DFT results

We ran DFT (r2SCAN) on the P63mc phase of GaN incorporating 2.7×10²¹ Y atoms per cm³ in place of 6.25% of its Ga atoms (periodic array of neutral dopants, at the undoped r2SCAN lattice, no spin-orbit coupling) (remark: not checked against measurements) and found that its mean energy of the Y d level in the conduction band relative to the VBM is 5.78 eV, its minimum energy E_min of the Y d-derived band in the CB (vs. VBM) is 4.86 eV, its top of the Y-derived d level resonant in the conduction band, referenced to E_v is 6.86 eV, its occupancy of the Y d level in the conduction band is 0.0 % and its percentage yttrium character of the resonant Y d level in the conduction band is 35 %.
We ran HSE06 on r²SCAN geometries on InSb (F-43m) at a substitutional Y doping level of 4.5×10²⁰ cm⁻³ (In-site dopant fraction x = 3.12%) (periodic array of neutral dopants, at the undoped r2SCAN+rVV10 lattice, no spin-orbit coupling) (remark: not checked against measurements) and found that its mean energy of the Y d level in the conduction band relative to the VBM is 1.83 eV, its minimum energy E_min of the Y d-derived band in the CB (vs. VBM) is 1.83 eV, its top of the Y-derived d level resonant in the conduction band, referenced to E_v is 1.83 eV, its occupancy of the Y d level in the conduction band is 0.0 % and its percentage yttrium character of the resonant Y d level in the conduction band is 29 %.